Computed values

compound  space group  case  theory  remark  result
hexagonal AlTa2C  P6_3/mmc  vacancy-mediated Zn diffusion, substitutional on the Al site, paired with V_Al  RPBE on r²SCAN geometries  the same calculation in r2SCAN missed its lab check  extrinsic diffusion activation energy (fixed vacancy concentration) 0.69 eV
otherwise bare GaAs(110)  -  reaction H* + H* → H2(g) (recombinative desorption) at two bonded surface atoms (Ga-H and P-H), A = 1.35 nm² per surface cell  r²SCAN+rVV10  this method missed its lab check on barriers; a higher saddle may lie on the way  activation energy 1.70 eV; reverse activation barrier measured from the adsorbed final state 1.28 eV
fully passivated Ge(100)-2×1 with one SH on each dimer atom along one side of the row and one H on each along the other  -  band of the bend of GeH bonded to three Ge (8 modes per cell) at the reacting site after the step S-H* + HfCl4 → S-HfCl3* + HCl, in-plane cell area of 1.3 nm²  PBEsol  not checked against measurements; the product may have lower forms  surface-normal component of the infrared intensity per cell 1.1 km/mol
zinc blende Zn0.67Mg0.33O doped with Zr on 4.17% of cation sites, charge-compensated by cation vacancies on 4.17% of cation sites  -  σ = 0, single SQS configuration, Zn28Mg16Zr2O48  r²SCAN  not checked against measurements  a-axis lattice constant 4.556 angstrom